O(2×2)/Ru(0001) surface with hcp-site O at 1/4 ML coverage, P atom (in ClP; bonded to Cl, and to O and 2 Ru of the surface) of reacted PCl3 (split into ClP (on O and Ru) and 2 × Cl (on Ru)), θ = 0.99 nm⁻² by RPBE ΔSCF on r2SCAN+rVV10 geometries (remark: its lab check passed, but had no case like this; other products may be lower) => core-level P 2p3/2 binding energy (from the Fermi level, calibrated to one measured line) 130.43 eV